First-principles data

Al3B2As5 [Imm2] was studied in DFT (PBEsol) (remark: doubtful), where its electron effective mass equals 0.30 mₑ.